{"formula": "3C-GaP", "case": "Zn_{Ga}-Zn_{Ga} pair, charge -1, spin 1/2, about C2v symmetry, nucleus: P with 4 Ga at 2.36 to 2.38 Å, 7.7 Å from the atom with the most spin, mean of 2 alike", "xc": "DD-PBE0 on HSE06 geometries", "remark": "probably depends on the cell's size; the isotropic part lacks core polarization", "isotropic ³¹P hyperfine coupling a [MHz]": 7.85, "axial ³¹P hyperfine coupling b (A∥ = a + 2b) [MHz]": 11.0}